First-principles data

CH3CO adsorbed on Mo(321) by rev-vdW-DF2 -> shortest bond from adsorbate C to surface Mo 2.11 Å, shortest bond from adsorbate O to surface Mo 2.12 Å, C-H bond length within the adsorbate 1.10 Å, C-C bond length within the adsorbate 1.51 Å, C-O bond length within the adsorbate 1.39 Å